DFT results

Compound, Case, Theory, Remark, Result
"(In + Sb)-doped rutile TiO2 (8-f.u. cell, Ti sites substituted with 1 In and 1 Sb)", "lowest-energy arrangement identified, zero stress, space group Cm (No. 8)", r2SCAN+rVV10, not checked against measurements, CN_eff(Sb) 6; maximum antimony offset with respect to its site in the ideal structure 0.05 Å; average In bond length 2.116 Å; smallest nearest-neighbor distance around In 2.080 Å; CN_eff(In) 6; maximum indium offset with respect to its site in the ideal structure 0.03 Å
anatase TiO2 with 2 Sb for Ti and 2 N for O in 8 formula units, "lowest arrangement found, stress-free, space group Pmm2", r2SCAN+rVV10, not checked against measurements, CN_eff(Sb) 5.9; maximum antimony offset with respect to its site in the ideal structure 0.02 Å; maximum nitrogen offset with respect to its site in the ideal structure 0.12 Å; maximum oxygen offset with respect to its site in the ideal structure 0.17 Å